Simulation summary

- CuAg4Co3 (P2/m), +0.5% biaxial strain in the (001) plane: GGA-PBEsol unit-cell parameter a 4.758 Å, lattice parameter b 2.662 Å, unit-cell parameter c 8.783 Å, ρ 10.05 g/cm³, mean nearest-neighbour distance 2.572 Å, min. Co–1NN distance 2.462 Å
- C4H8N2O2Se (P-1), -3% uniaxial strain along [010]: HSE06+D3 unit-cell parameter a 6.009 Å, lattice parameter b 6.919 Å, unit-cell parameter c 8.643 Å, ρ 1.947 g/cm³, mean nearest-neighbour distance 1.168 Å, min. Se–1NN distance 1.889 Å